First-principles data

Calculations on W on Hf's site in monoclinic HfO2 (P21/c) (charge -1, spin 3/2, about C1 symmetry, nucleus: W with 7 O at 2.03 to 2.72 Å, part of the defect and with the most spin) with DD-PBE0 on HSE06 geometries (remark: transition-metal guests' couplings missed their lab check; the orbital term is left out, and may be large; the isotropic part lacks core polarization) yield an axial ¹⁸³W hyperfine coupling b (A∥ = a + 2b) of 1.79 MHz.